Simulation summary

We ran hybrid DFT (HSE06) on a Pd substitutional on In in InAl3As4 in No. 215 (ordered alloy, chemical potentials referenced to the elemental phases) (remark: a hybrid suits this metal reservoir poorly; not checked against measurements) and found that its formation energy with Fermi level at valence band top (charge -3) is 6.43 eV.
When a N substitutional on O in ZrSiO4 in No. 141 (total magnetic moment 1 μB for q = 0 and 0 μB for q = -1) is calculated with r²SCAN + one-dimensional multiphonon theory with HSE06 coupling (remark: from an extrapolated curve; other routes probably dominate; near or past the s-wave limit, so it only shows fast capture; such values missed their lab check badly, and real capture can be far faster), the direct multiphonon capture cross-section at 300 K (hole capture at charge -1) is 4.1e-14 cm².
When interstitial H near the interface of amorphous Al2O3 on amorphous InGaZnO4 (5.2 Å into the amorphous Al2O3 from interface 2, bonded to 1 O at charge +1, bonded to 1 Al at charge -1) is calculated with HISS (remark: one site in one model; one charge is only metastable; its depth differs with its charge; the same calculation in HSE06 missed its lab check), the transition level above valence band of amorphous InGaZnO4 (+1/-1) is 4.34 eV.
We ran PBEsol + Kubo-Greenwood on amorphous Ru54Al36N10 (melt-quenched, atoms at rest) (remark: the same calculation in r2SCAN missed its lab check on glasses; a learned potential made the glass) and found that its residual resistivity is 194 μΩ cm.
When Rh diffusion by exchange with a vacancy in Re in No. 194 (substituting for Re, as a complex with a vacant Re site) is calculated with PBEsol on r²SCAN geometries (remark: the same calculation in r2SCAN missed its lab check on differences between solutes), the activation energy of diffusion with equilibrium vacancies is 5.60 eV and the activation energy of diffusion at a fixed vacancy concentration is 2.11 eV.
We ran DFT (r2SCAN) on layered hexagonal (held flat) ZnS with Mg on 25% of the cation sites (stress-free, one quasi-random Zn36Mg12S48 cell) (remark: not checked against measurements) and found that its energy relative to the wurtzite phase is 281.7 meV per formula unit.
When an ordered monolayer of the amine C10H6F17N (R-NH2 → RNH2*, R = 1H,1H,2H,2H-perfluorodecyl) on bare (100) surface of TiN (molecular coverage 2.8 nm⁻², 1 per periodic cell) is calculated with optB88-vdW on rev-vdW-DF2 geometries (remark: not checked against measurements), the reaction energy per molecule (from the uncoated surface and the gas, negative if favourable) is -2.04 eV.
When an Au substitutional on Si in 3C-SiC in No. 216 (3C polytype, charge -1, spin 1, about C3v symmetry, nucleus: Au with 4 C at 2.11 to 2.14 Å, part of the defect and with the most spin) is calculated with hybrid DFT (HSE06) (remark: the ground state is unsure), the net spin on the atom (in its Voronoi cell) is 0.429 electrons, the net s spin on the atom (in its PAW sphere) is -0.011 electrons, the net p spin on the atom (in its PAW sphere) is 0.156 electrons and the net d spin on the atom (in its PAW sphere) is 0.244 electrons.
We ran G0W0@ωB97X-D3(BJ)//ωB97X-D3(BJ) on gaseous CF2Br (name: bromodifluoromethyl radical) (remark: not checked against measurements) and found that its binding energy of occupied level 7 (counted from the highest, with levels of like energy grouped) is 17.0 eV, its binding energy of occupied level 8 (counted from the highest, with levels of like energy grouped) is 18.2 eV, its binding energy of occupied level 9 (counted from the highest, with levels of like energy grouped) is 18.9 eV, its binding energy of occupied level 10 (counted from the highest, with levels of like energy grouped) is 19.1 eV, its binding energy of occupied level 11 (counted from the highest, with levels of like energy grouped) is 20.2 eV and its binding energy of occupied level 12 (counted from the highest, with levels of like energy grouped) is 22.8 eV.
When the complex formed by a Na substitutional on Zn and a Cu substitutional on Zn in wurtzite ZnO (charge -1, spin 1/2, about Cs symmetry, nucleus: Na with 4 O at 2.18 to 2.22 Å, part of the defect, 3.11 Å from the atom with the most spin) is calculated with r²SCAN on HSE06 geometries, the quadrupole coupling eQVzz/h of ²³Na is -0.45 MHz and the net spin on the atom (in its Voronoi cell) is 0.001 electrons.
When an isolated Ir adatom on Pt(111) under 1.5% biaxial compressive strain is calculated with RPBE (remark: not checked against measurements), the hopping diffusion barrier in the easiest direction is 0.271 eV.
We ran RPBE + transition-state theory with a kT/h prefactor on an O vacancy near the interface of amorphous ZrO2 on amorphous Al2O3 (5.2 Å into the amorphous Al2O3 from interface 1, total charge 0, reaction: the O vacancy + H2 → 2 H on its cations) (remark: one path at one site in one model; not checked against measurements) and found that its log10 of the zero-point-corrected forward rate per second (at 125 °C) is 6.0, its log10 of the zero-point-corrected forward rate per second (at 400 °C) is 9.1, its log10 of the zero-point-corrected reverse rate per second (at 125 °C) is -8.4 and its log10 of the zero-point-corrected reverse rate per second (at 400 °C) is 0.6.
When the complex formed by substitutional Pt and substitutional Bi in diamond cubic Si in No. 227 (charge 0, spin 1/2, about Cs symmetry, nucleus: Si with 3 Si at 2.34 Å and 1 Bi at 2.63 Å, 4.43 Å from the atom with the most spin) is calculated with r²SCAN on HSE06 geometries (remark: the ground state is unsure), the net spin on the atom (in its Voronoi cell) is 0.066 electrons.
When one impact of a neutral 50 eV Ar atom on Cl-covered GaN(0001), θ = 0.75 per top Ga atom (incident along the normal, on a line that passes 1.65 Å from Cl 1.8 Å above the top and 1.91 Å from Cl 1.8 Å above the top, slab at 0 K) is calculated with r²SCAN molecular dynamics (remark: the total energy wasn't well conserved; one trajectory, not a mean), the kinetic energy of the atoms that stay (at the run's end, after 694 fs) is 7.57 eV, the gain in potential energy (at the run's end, after 694 fs) is 17.87 eV and the energy carried off by the damping that stands for the surrounding solid (at the run's end, after 694 fs) is 19.22 eV.
When an O atom (bonded to 1 In and 2 Ga; 3.78 Å from the defect) at interstitial H (charge +1; as a hydroxyl; nearest metals Ga at 2.2 Å, Ga at 2.4 Å, Ga at 2.7 Å, Ga at 2.7 Å and Ga at 2.8 Å) in amorphous In-Ga oxide (In:Ga = 1:2) is calculated with DFT (r2SCAN) (remark: not checked against measurements; a learned potential made the glass; includes a lasting rearrangement of the glass; without the cell's charged background, about 0.2 eV higher per unit of positive charge; with the core hole its sign may differ), the initial-state O 1s binding-energy shift (relative to its element's mean in the defect-free film) is 0.15 eV and the initial-state O 1s binding-energy shift (relative to the same atom without the defect) is -0.07 eV.
When an O atom (bonded to 3 In and 1 Ga at 1.96 to 2.24 Å) in indium gallium oxide (amorphous, 3 In per 1 Ga) (non-defective cell, melt-quench realization 8) is calculated with LAK on r²SCAN geometries (remark: such values missed their lab check; a learned potential made the glass), the quadrupole coupling C_Q of ¹⁷O is -3.01 MHz.
When an O vacancy near the interface of amorphous Al2O3 on monolayer WSe2 (2.1 Å into the amorphous Al2O3 from interface 2, at a site bonded to 3 Al) is calculated with HSE06+D3(BJ) (remark: one site in one model; a metastable level; not converged with the cell's size; a lower structure may be missing; this method missed its lab check; includes rebonding), the vertical level above valence band of monolayer WSe2 (charge +2 to +1) is 1.90 eV, the relaxation energy after the vertical transition (charge +2 to +1) is 1.26 eV and the mass-weighted displacement ΔQ between the charge states (+2/+1) is 9.2 amu^½ Å.
We ran ωB97M-V/SMD//B3LYP-D4 on the first transition state in the aqueous cleavage of the Si-O bond of Si(OH)F2-OH by H2F3⁻ (3 further explicit waters, etchant at 1 mol/L, associative path; at this point: Si-F forms and H transfer) and found that its Si-O Wiberg bond order (bond to the leaving group) is 0.77, its intrinsic atomic orbital charge on the central Si is 2.04 e, its intrinsic atomic orbital charge on the leaving O is -0.93 e and its Si-F Wiberg bond order (forming bond) is 0.10.
We ran ωB97M-V//ωB97X-D3(BJ) on the gas-phase reaction between Sn(CH3)4 and atomic H yielding Sn(CH2)(CH3)3 and H2 by abstraction and found that its reaction enthalpy at 298 K is -1.4 kJ/mol, its Gibbs energy of reaction at 100 °C and 1 bar is -20.1 kJ/mol, its Gibbs energy of reaction at 200 °C and 1 bar is -25.2 kJ/mol, its Gibbs energy of reaction at 300 °C and 1 bar is -30.4 kJ/mol and its Gibbs energy of reaction at 400 °C and 1 bar is -35.6 kJ/mol.
We ran LAK + Landauer transport on Mg at the Σ3 (112)[1-10] symmetric tilt grain boundary in fcc Ir (substituting for Ir, 5.52 solute atoms per nm²) (remark: the same calculation in r2SCAN missed its lab check on pure metals' clean boundaries; may not be converged) and found that its specific resistance added to the clean boundary's is 0.533 fΩ m², its specific resistance is 1.14 fΩ m², its mean electron reflection probability is 69.1 % and its Landauer conductance per area is 0.6085 ×10¹⁵ S/m².
When an In atom (bonded to 4 O; 3.52 Å from the defect) at interstitial H (charge +1; as a hydroxyl; nearest metals Ga at 2.5 Å, Ga at 2.6 Å, In at 2.8 Å, Ga at 2.8 Å and Ga at 2.8 Å) in amorphous In-Ga oxide (In:Ga = 1:5) is calculated with HSE06 on r²SCAN geometries (remark: such values missed their lab check, which had only other elements; a learned potential made the glass; includes a lasting rearrangement of the glass; the sign means little, as η is near 1), the quadrupole coupling C_Q of ¹¹⁵In is 242 MHz.
When the band of the O-H stretch of OH bonded to Si (2 modes per cell) at the reacting site before the step O-H* + SiMe3(OEt) → O-SiMe2(OEt)* + CH4 on SiO2 (amorphous, surface OH: 4.1 nm⁻²) (computational cell 1.5 nm² in area) is calculated with DFT (PBEsol) (remark: not checked against measurements; one small patch, and a learned potential made the glass; rough, from few k-points), the infrared intensity (per cell, summed over both in-plane directions) is 160 km/mol.
We ran r²SCAN on HSE06 geometries on Li on Ga's site next to Zn on Ga's site in β-Ga2O3 in C2/m (charge 0, spin 1/2, on the Ga site with 4 O at a mean 1.84 Å and the Ga site with 4 O at a mean 1.84 Å, about C1 symmetry, nucleus: Zn with 4 O at 1.87 to 2.13 Å, part of the defect, 3.2 Å from the atom with the most spin) and found that its quadrupole coupling eQVzz/h of ⁶⁷Zn is 34.9 MHz and its net spin on the atom (in its Voronoi cell) is 0.003 electrons.
When a Tc substitutional on Al in α-Al2O3 (total magnetic moment 3 μB for q = +1 and 2 μB for q = 0) is calculated with HISS (remark: such values missed their lab check), the relaxation energy (charge +1, from the geometry of charge 0) is 1.12 eV, the Huang Rhys factor (charge +1, from the geometry of charge 0) is 12, the effective phonon energy (charge +1, along the +1/0 configuration coordinate) is 84 meV, the relaxation energy (charge 0, from the geometry of charge +1) is 1.12 eV, the Huang Rhys factor (charge 0, from the geometry of charge +1) is 12 and the effective phonon energy (charge 0, along the +1/0 configuration coordinate) is 83 meV.